rhombohedral Nb₂Ba₄TeO₁₂ [R3m, No. 160], v_Ba, Wyck. 3a, frac. coords. 0 0 0.15 by hybrid DFT (HSE06) => ε(2+/1+) − Ev 1.01 eV, Ec − ε(2+/1+) 3.42 eV
Ga(IO3)3 [P63], N on O's site, site 6c at 0.13 0.55 0.79 by r2SCAN with HSE06 band edges (remark: further charges may be stable) => luminescence band width at 300 K for capture of an electron by the defect with charge 0 0.63 eV
rhombohedral AlBiO₃ [R3c, No. 161], v_Al×, Al-rich growth conditions by DFT (r2SCAN) => defect formation enthalpy ΔHf 10.93 eV
YPd2Si2 [I4/mmm], (001) surface, ending in half a plane of Y over Si by DFT (r2SCAN) => outward relaxation of surface Y atoms relative to the slab center -0.33 angstrom